Calculated properties

Sc₃CoAl₅ (Amm2), Coᵢ[0], 36-atom supercell by MS-B86bl -> density of states within about 0.4 eV of the Fermi energy 0.507 states/eV per atom